Simulation summary

[HSE06 + one-dimensional multiphonon theory] monoclinic hafnium oxide, H–C complex (H_i–C_O), O site, CN = 3 (Hf), d_avg = 2.08 Å, M = 1 μB (q = +2), 0 μB (q = +1) (remark: it has rearranged away from the named sites; one charge is never the lowest (negative U); the host also self-traps holes; such values missed their lab check badly, and real capture can be far faster): hole-capture cross section of the +1 charge state at room temperature, direct multiphonon process = 5.8e-22 cm², hole-capture cross section of the +1 charge state at 150 K, direct multiphonon process = 1.4e-23 cm², hole-capture cross section of the +1 charge state at 450 K, direct multiphonon process = 7.3e-21 cm², hole capture coefficient Cp at room temperature by direct multiphonon capture, initial charge state +1 = 3.8e-15 cm³/s, local Arrhenius activation energy of the cross-section for capturing a hole at charge +1, near 300 K = 0.16 eV
[HISS + one-dimensional multiphonon theory with HSE06 coupling] wurtzite aluminum nitride, interstitial C, M_tot = 1 μ_B at q = +1, M_tot = 2 μ_B at q = 0 (remark: the spin is unsure; depends on where the coupling is taken; such values missed their lab check badly, and real capture can be far faster): hole-capture cross section of the 0 charge state at room temperature, direct multiphonon process = 5.3e-23 cm²